compound & space group & functional & result \\
\hline
In$_7$Sn$_2$ & P$\bar{3}$1m, trigonal & DFT-PBEsol & mean atomic volume 25.8 Å³/atom \\
Hf$_2$VAu & P4/mmm, tetragonal & DFT (r2SCAN) & near-Fermi-level density of states (DOS, window half-width ≈ 0.2 eV) 1.057 states/eV per atom; mean magnitude of the group velocity on the Fermi surface 3.404 10⁵ m/s \\